Q: What does HSE06 hybrid DFT give for a neutral vacancy on the iodine sublattice (site 1 of 2) in rhombohedral BaSrTl2I6 in R3 (30 atoms per supercell)?
A: The mean radial shift ⟨Δr⟩ of the defect's first neighbours (negative if inward) is -0.315 Å and the largest displacement magnitude among host-lattice atoms is 0.882 Å.

Task: estimate the HSE06 hybrid DFT result for a neutral vacancy on the antimony sublattice in orthorhombic BiSbTe in Pnma (24 atoms per supercell).
Answer: theoretical largest energy gap near the Fermi level 0.461 eV and theoretical energy of the lowest unoccupied state relative to the highest occupied state 0.000 eV

Q: What does MACE-MPA-0 (machine-learned potential) give for lead incorporated on the aluminum sublattice in monoclinic ScInAl2N4 in C2/m (1 of 8 replaced)?
A: The energy of substitution is 5.92 eV.

Task: estimate the DFT (PBEsol) result for monoclinic Cu2CdGeS3Se(010) surface in Cm (t_film = 11.7 Å).
Answer: conduction band minimum below the vacuum level 4.65 eV